a Zr0.8La0.2O1.9 gate dielectric on GaN was studied in r2SCAN (remark: a learned potential made the glass), where its gate dielectric density equals 5.46 g/cc and its high-frequency dielectric constant of the insulator equals 4.41.

I4/mcm SrS2(112) on P63/mmc MoSe2(0001) was studied in r2SCAN+rVV10 with HSE06 band edges, where its VBM of SrS2 relative to MoSe2 equals 0.760 eV and its CBM of SrS2 relative to MoSe2 equals 1.73 eV.

tetragonal CuAlS2(101) on orthorhombic AlInN2(100) [wurtzite (11-20)] was studied in r2SCAN+rVV10, where its work of separation W_sep equals 1.42 J/m², its shortest nearest-neighbor distance across the interface equals 1.83 Å and its dipole-induced potential shift at the interface equals 0.756 eV.

hexagonal RhTe(10-11) on orthorhombic ZnCl2(010) was studied in r2SCAN+rVV10, where its shortest nearest-neighbor distance across the interface equals 2.39 Å and its dipole-induced potential shift at the interface equals -1.12 eV.

Within r2SCAN+rVV10, monolayer MoSe2 on Y(10-10) (remark: the sheet didn't stay whole) is found to have an unrelaxed separation energy per unit area of 2.19 J/m², an interlayer distance of 2.05 Å, a WF of the contact of 3.49 eV and a vacuum level shift on adding the 2D layer of 1.17 eV.

Within r2SCAN+rVV10 with HSE06 band edges, a film of hexagonal MoTe2(0001) on rhombohedral TeO3(0001) is found to have a VBM of MoTe2 relative to TeO3 of 2.37 eV and a CBM of MoTe2 relative to TeO3 of 0.435 eV.

Within r2SCAN, the (01-11) rhombohedral La2Ni16Ga surface in R3m is found to have a surface energy of 1.89 J/m².

Within r2SCAN+rVV10, cubic Ag(110) on cubic ZnSe(110) is found to have a shortest nearest-neighbor distance across the interface of 2.60 Å and a dipole-induced potential shift at the interface of -0.618 eV.